Compound	System	Functional	Remark	Result
glassy Si2N2O	reaction Si-N + NH3 → Si-NH2 + H-N of one molecule with one Si-N bond, one bond chosen for a low-lying TS, d(Si–N) = 1.79 Å, ∠Si–N–Si = 93° and 156° from this bond, 4 N on the attacked Si, 3 Si on the leaving N	r2SCAN+rVV10	barely checked against measurements; a learned potential made the glass; probably about 0.2 eV too low, to judge by coupled cluster on molecules	transition-state energy (relative to the free gas and the empty glass) 0.04 eV; activation barrier (from the molecule's lowest state beside the bond) 0.45 eV
Ar–In pair (neutral atoms, isolated)	most stable electronic state found	scalar-relativistic r2SCAN	-	energy of the next electron configuration found above the lowest (3.25 Å apart) 0.34 eV
interstitial O in amorphous Ga-Zn oxide (Ga:Zn = 5:1)	at a site where it rests at charge 0 as a peroxide ion, with O bonded to Ga at 1.88 Å, Zn at 2.33 Å, and O bonded to Ga at 1.96 Å, Zn at 2.05 Å	HSE06 (relaxed in HSE06)	a learned potential made the glass; not checked against measurements, and a related check on crystals missed; one site in one model	transition level below conduction band (0/-1) 0.86 eV; transition level below conduction band (-1/-2) 1.80 eV; transition level above valence band (0/-2) 2.08 eV; transition level above valence band (0/-1) 2.55 eV; transition level above valence band (-1/-2) 1.61 eV
the reaction Mo(PF2)(PF3)* → Mo(PF3)* + PF2* on Mo(110)	-	harmonic transition-state theory on rev-vdW-DF2	this method missed its lab check on barriers	log10 of the forward rate constant in s⁻¹ (200 °C) 10.4; log10 of the forward rate constant in s⁻¹ (300 °C) 10.8; log10 of the forward rate constant in s⁻¹ (400 °C) 11.2; log10 of the backward rate constant in s⁻¹ (300 °C, per site at unit coverages) 11.2
surface reaction CH3CH2CHC_ads → CH3CHCHC_ads + H_ads on NiSi(010) terminated by both Ni and Si atoms (axis convention b < a < c)	-	r2SCAN+rVV10//rev-vdW-DF2	not checked against measurements	reaction energy (each species adsorbed separately) -0.41 eV
epitaxial Rh strained to the in-plane lattice of Pt(100)	-	r2SCAN+rVV10	this method missed its lab check on wetting; the program warned about an electronic state	energy per atom to add monolayer 3 from the unstrained bulk metal 0.06 eV
HF attack on a TiF3-OTi(OH)3 cluster representing TiO2 with Ti–O bond rupture in aqueous medium	extra explicit H2O: 3, etchant: 1 mol/L, path: alternative to lowest found, mechanism: metal binds incoming group first	r2SCAN-D4/SMD//B3LYP-D4	this method missed its lab check; the metal has fewer neighbors than in many solids, so may react far more easily than its film; the metal may hold too few waters; ωB97M-V's barriers on metals are below measured ones; forms with a further bridge, which can be much lower, were left out	Gibbs energy barrier at 25 °C (largest rise from the reactants or any minimum reached first) 47.8 kJ/mol
amorphous SiO2 film surface with an areal OH density of 4.1/nm²	MoO2Cl2 adsorbed on a full inhibitor layer of 1,3-diisopropylimidazol-2-ylidene (bound by IiPr + H* → C9H17N2*; 0.7 per nm²), in-plane cell area 1.45 nm²	transition-state theory on HSE06-D3(BJ)//r2SCAN+rVV10	not checked against measurements; one patch of a glass that a learned potential made; the slab has a lower form; with estimated vibrations	Arrhenius activation energy of molecular desorption (400 °C) 1.50 eV; log10 of the rate constant of molecular desorption in s⁻¹ (250 °C) 2.8; log10 of the rate constant of molecular desorption in s⁻¹ (400 °C) 6.1; log10 of the rate constant of molecular desorption in s⁻¹ (550 °C) 8.1
InF3(01-12) facet	reaction In* + CO(g) → In(CO)* at a top In atom (originally bonded to 6 F), 1.17 nm² slab cell	RPBE//r2SCAN+rVV10	not checked against measurements	reaction energy of the ligand's uptake 0.07 eV
c-BN	B vacancy, charge -3, atom: N with 3 B at 1.46 Å, 1.7 Å from the defect	r2SCAN ΔSCF	such values missed their lab check	core-level N 1s binding-energy shift (relative to the perfect crystal) -4.26 eV; initial-state part of the N 1s shift (relative to the perfect crystal) -4.48 eV; final-state (screening) part of the N 1s shift (relative to the perfect crystal) 0.22 eV
Pt(111) surface with a layer of adsorbed MeCp ligands	slab cell with a surface area of 1.69 nm²	r2SCAN+rVV10//rev-vdW-DF2	not checked against measurements	mean formation energy per adsorbate (0.6 per nm², against CH4(g) and H2(g)) 4.70 eV; mean formation energy per adsorbate (1.2 per nm², against CH4(g) and H2(g)) 4.86 eV; mean formation energy per adsorbate (1.8 per nm², against CH4(g) and H2(g)) 4.91 eV; mean formation energy per adsorbate (2.4 per nm², against CH4(g) and H2(g)) 5.02 eV; mean formation energy per adsorbate (3.0 per nm², against CH4(g) and H2(g)) 5.58 eV; mean formation energy per adsorbate (4.1 per nm², against CH4(g) and H2(g)) 6.39 eV
m-HfO2	substitutional Pb on the Hf site, spin state with total moment 0 μB for defect charge 0 and 1 μB for defect charge -1	DD-r2SCAN + one-dimensional multiphonon theory with HSE06 coupling	one charge is never the lowest (negative U); such values missed their lab check badly, and real capture can be far faster	direct multiphonon capture cross-section at 300 K (electron capture at charge 0) 5.1e-19 cm²
clean w-ZnO(10-10)	1.34 nm² slab cell	HSE06//r2SCAN+rVV10	-	highest occupied level of the slab (relative to vacuum) -6.70 eV; lowest unoccupied level of the slab (relative to vacuum) -4.17 eV
clean Si(001)-2×1 with rebonded SB steps	reaction Ge2H6(g) → Ge2H5* + H* (dissociative adsorption) at two neighbouring rebonded atoms at a step's foot (bare Si and bare Si), 4.73 nm² cell	transition-state theory on HSE06-D3(BJ)//r2SCAN+rVV10	r2SCAN+rVV10 missed its lab check on barriers; other bonds change too; the steps were kept buckled, though a level form with spins is lower in some methods	log10 of the rate constant of crossing the barrier in s⁻¹ (from the adsorbed state, 400 °C) 10.7; log10 of the rate constant of crossing the barrier in s⁻¹ (from the adsorbed state, 600 °C) 11.0; log10 of the rate constant of crossing the barrier in s⁻¹ (from the adsorbed state, 800 °C) 11.3; log10 of the rate constant of crossing the barrier in s⁻¹ (from the adsorbed state, 1000 °C) 11.4
Ir(C2H4)2(acac) adsorbed on Ir(211) precovered with 4.4 Al per nm²	1.82 nm² cell, acac: acetylacetonate	optB88-vdW//rev-vdW-DF2	the same calculation in rev-vdW-DF2 missed its lab check on clean surfaces; an adsorbed state may be short-lived; it may split as it lands	change in adsorption energy from the clean surface (positive if weaker) 0.18 eV
asymmetric 54.0° grain boundary (-2 -11 8)/(-4 -1 2) (Σ63) in L12 Al3Sc	-	RPBE	not checked against measurements	grain boundary energy 0.97 J/m²